Crystal & Symmetry & Theory & Result \\
\hline
triclinic BiNaH$_2$F$_8$ & P$\bar{1}$, #2 & r²SCAN+rVV10 & m$_e$* (DOS) 1.5 m0; 300 K effective density of conduction-band states N$_C$ 4.5e+19 cm⁻³; hole mass 10 m0; density-of-states mass m$_d$* for holes 17 m0; effective density of states in the valence band at room temperature 1.7e+21 cm⁻³; energy separation between the two highest valence bands 0.00 eV \\
orthorhombic AgTl$_5$I$_4$Br$_2$ & Amm2, #38 & r²SCAN+rVV10 & energy above the ground-state hull 94 meV per atom; energy of cohesion 2.62 eV per atom; density 6.11 g/cm^3; energy of formation including the spin-orbit interaction -0.568 eV per atom \\
orthorhombic In$_4$PtNiSr$_2$ & Amm2, #38 & r2SCAN & shear modulus 29.8 GPa; modulus of elasticity in tension 75.9 GPa; negative ratio of transverse to axial strain 0.27; density 7.66 g/cm^3; bulk modulus (K) 52.4 GPa; universal anisotropic index 0.72 \\
cubic Au$_6$MgBa$_{12}$ & Im$\bar{3}$, #204 & r2SCAN & N(E$_F$) 0.91 per eV per atom \\